rhombohedral cerium uranium oxide Ce3UO8 (R-3m, No. 166) was studied in HSE06, where its theoretical Eg (one spin channel) equals 3.76 eV.
Cu3Mn3S8 (R-3m) was studied in HSE06, where its theoretical Eg (one spin channel) equals 1.51 eV.